Simulation summary

C6H6/Ru(10-11) adsorption system
functional: r2SCAN+rVV10//rev-vdW-DF2
remark: the same calculation in rev-vdW-DF2 missed its lab check
adsorbate binding energy (negative = attractive): -3.08 eV
formation energy with CH4(g) and H2(g) as reference states: 4.19 eV

Ru(acac)3 adsorbed on hydroxylated monoclinic HfO2(-111), with 2.3 terminal OH and 2.3 bridging OH per nm², coverage 0.57 per nm², intact
functional: HSE06-D3//r2SCAN+rVV10
remark: not checked against measurements; partly dissociated, with a bond stretched by over 18%
electronic adsorption energy ΔE_ads, exothermic negative: -2.50 eV

GaEt3 adsorbed on α-quartz SiO2(0001) with 9.7 geminal silanols per nm², molecular adsorbate, areal density 0.70 nm⁻²
functional: r2SCAN+rVV10
remark: this method missed its lab check
electronic adsorption energy ΔE_ads, exothermic negative: -0.92 eV

Al(CH3)3/Rh(111) adsorption system
functional: optB88-vdW//rev-vdW-DF2
remark: the same calculation in rev-vdW-DF2 missed its lab check
adsorbate binding energy (negative = attractive): -2.16 eV
formation energy referenced to solid Al and gas-phase CH4 and H2: -0.34 eV

SiH3(NiPr2) adsorbed on Si(100)-(2×1), with one NH2 and one H on each dimer, and every NH2 on the same side of the row, coverage 0.85 per nm², intact
functional: RPBE-D3//r2SCAN+rVV10
remark: not checked against measurements
electronic adsorption energy ΔE_ads, exothermic negative: -0.46 eV

Sn(iPr)(NMe2)3 adsorbed on hydroxylated α-Al2O3(0001), with 15.3 bridging OH per nm², molecular adsorbate, areal density 0.73 nm⁻²
functional: r2SCAN+rVV10
remark: not checked against measurements
electronic adsorption energy ΔE_ads, exothermic negative: -1.12 eV

SiMe3Cl adsorbed on Ir(111), with a quarter layer of O in fcc hollows (2×2), molecular adsorbate, areal density 0.98 nm⁻²
functional: vdW-DF2
remark: not checked against measurements; at best metastable, as a reacted form is lower in r2SCAN+rVV10
electronic adsorption energy ΔE_ads, exothermic negative: -0.56 eV

MoOBr4/Mo(321) adsorption system
functional: optB88-vdW//rev-vdW-DF2
remark: the same calculation in rev-vdW-DF2 missed its lab check; some starts fell apart, so it may be short-lived
adsorbate binding energy (negative = attractive): -6.51 eV
energy of formation from Mo(s), HBr(g), H2O(g) and H2(g): -7.92 eV

C2H4 at the β-Si3N4(0001) surface with F and NH densities of 6.0 and 6.0 per nm², molecular adsorbate, areal density 0.67 nm⁻²
functional: RPBE-D3//r2SCAN+rVV10
remark: not checked against measurements
electronic adsorption energy ΔE_ads, exothermic negative: -0.28 eV